Q: What does r²SCAN give for a neutral C interstitial in Ge2SiC [Pm] (24-atom cell, from the pure elements)?
A: The defect formation energy is 2.60 eV.

Task: estimate the GGA-PBEsol result for Sc5Al3 [I4/mmm].
Answer: volume per atom 20.0 A^3/atom

Task: estimate the PBEsol+D3(BJ) result for La4HF3Cl8 [Imm2, orthorhombic] (remark: doubtful: it includes the strain energy of another functional's geometry).
Answer: E_form -2.91 eV/atom

Task: estimate the HSE06+D3 result for a two-dimensional (2D) nanosheet of La2GeI2 [R-3m, rhombohedral] (2-layer).
Answer: IP 5.17 eV

Task: estimate the DFT-LDA result for SrFeRhAs2 [I-4m2, tetragonal] (remark: doubtful: it includes the strain energy of another functional's geometry).
Answer: E_form -0.68 eV/atom

Task: estimate the MS0 result for the (100) surface plane of W2Al5 [P4/mbm, tetragonal] (t_film = 4.6 Å).
Answer: near-Fermi-level density of states (DOS, window half-width ≈ 0.2 eV) 0.690 states/eV per atom

Q: What does r²SCAN give for V3Ru4Zn [R-3m, rhombohedral]?
A: The E_form is -0.38 eV/atom.

Task: estimate the r²SCAN result for the (10-10) surface of Fe2Co [P-3m1] (13.7 Å film).
Answer: total magnetic moment per atom 2.47 μB per atom

Q: What does HSE03 give for the (11-20) surface plane of CoCu5Sn6 [R-3, rhombohedral] (t_film = 3.5 Å) (remark: doubtful)?
A: The work function φ is 4.31 eV.

Q: What does PET-OMat-S (machine-learned potential) give for Ni5In [Cmmm, orthorhombic]?
A: The E_form is -0.02 eV/atom.

Task: estimate the rVV10 result for Pb_Bi in a sheet of SnBiSbTe4 (1/4 substitution).
Answer: work function φ 5.21 eV

Task: estimate the DFT-LDA result for the (10-10) surface plane of Zr3PtNi2Zn3 [P-62m, hexagonal] (t_film = 18.0 Å).
Answer: near-Fermi-level density of states (DOS, window half-width ≈ 0.2 eV) 0.802 states/eV per atom